{"formula": "CuAuRe2O8", "sg": "I-4", "xc": "r2SCAN meta-GGA", "mass density [g/cm^3]": 8.046, "average nearest-neighbor distance [Å]": 1.844, "cell parameter a [Å]": 5.453, "cell parameter along the c axis [Å]": 10.56, "avg. NN distance at the Cu site (8 neighbors) [Å]": 2.455}
{"formula": "KScSn2O6", "sg": "P4/mmm", "xc": "r2SCAN meta-GGA", "mass density [g/cm^3]": 5.449, "average nearest-neighbor distance [Å]": 2.148, "cell parameter a [Å]": 3.984, "cell parameter along the c axis [Å]": 8.014, "avg. NN distance at the Sn site (6 neighbors) [Å]": 2.017}